When dissociation of adsorbed AlBrCl₃ into AlBrCl₂* and Cl* on Al-terminated Al₃Ta(110) is calculated with harmonic transition-state theory on r2SCAN+rVV10//rev-vdW-DF2 (remark: the same calculation in rev-vdW-DF2 missed its lab check on barriers), the log₁₀ of the forward rate constant k_f (s⁻¹) at 200 °C is 12.0, the log₁₀ of the forward rate constant k_f (s⁻¹) at 300 °C is 12.0, the log₁₀ of the forward rate constant k_f (s⁻¹) at 400 °C is 12.1 and the log10 of the backward rate constant in site⁻¹ s⁻¹ at 300 °C and unit coverages is 9.9.
When a single gas-phase pair of neutral Sc and Fe atoms (lowest electronic state found, positive if the Fe end is positive) is calculated with scalar-relativistic r2SCAN, the dipole moment function μ(R) at R = 0.5 Å is -2.11 D, the dipole moment function μ(R) at R = 0.6 Å is 0.85 D, the dipole moment function μ(R) at R = 0.7 Å is -0.21 D, the dipole moment function μ(R) at R = 0.8 Å is -1.03 D, the dipole moment function μ(R) at R = 0.9 Å is -2.04 D and the dipole moment function μ(R) at R = 1 Å is -2.80 D.
When polar orthorhombic (Pca21) HfO₂ with Ca on 3.12% of the cation sites and compensating vacancies on 1.56% of the O sites ((001) film at -3% biaxial strain, one quasi-random Hf31CaO63 cell, uniform polarization reversal with oxygen crossing the cation planes, through Pbcm) is calculated with HSE06 on r2SCAN+rVV10 geometries (remark: not checked against measurements), the polarization reversal barrier is 143.7 meV per formula unit.
When a 4-atom Ru cluster on the β-Si₃N₄(101̄0) surface terminated by 4.5 NH₂ and 4.5 NH per nm² (lowest form found, unreacted with the surface) is calculated with r2SCAN+rVV10 (remark: this method missed its lab check; may include a change of the surface itself), the E_f/atom, referenced to the bulk metal is 3.10 eV, the average binding energy per atom of the supported cluster, free-atom reference (positive = bound) is 3.57 eV and the fragmentation energy, N → 2 + 2 atoms, both fragments adsorbed is 3.94 eV.